Computed values

- LiBH4 [Fdd2]: HSE06 calculated band gap 7.43 eV
- beta-manganese(IV) oxide [P42/mnm, no. 136]: HSE06 calculated band gap 2.15 eV; vs experiment: band gap = 0.26 eV (β)
- nickel manganite [Fdd2, no. 43]: r²SCAN+U calculated band gap 1.49 eV
- BaFe2TeSe2 [Pm, no. 6]: r2SCAN calculated band gap 1.02 eV
- aluminium oxyfluoride [P21/c, no. 14]: HSE06+D3 calculated band gap 7.25 eV
- RbMn2AlO6 [Cmcm, no. 63]: HSE06 calculated band gap 4.16 eV
- PbLa2S4 [I-42d, no. 122]: HSE06 calculated band gap 2.78 eV
- silver bismuth ditelluride [R-3m, no. 166]: HSE06 calculated band gap 0.37 eV; vs experiment: AgBiTe2 (rocksalt (B1), Fm-3m): band gap = 0.3 eV